Computed values

Task: estimate the r²SCAN result for wz-AlN with Sc on 33.3% of all cation sites, ordered into alternate cation layers along c (fully relaxed Al<sub>32</sub>Sc<sub>16</sub>N<sub>48</sub> supercell, single-domain).
Answer: d33 piezoelectric coefficient 13.3 pm/V, d31 piezoelectric coefficient -5.2 pm/V, d15 piezoelectric coefficient -3.1 pm/V and film piezoelectric modulus d33,f under substrate clamping, along c 7.77 pm/V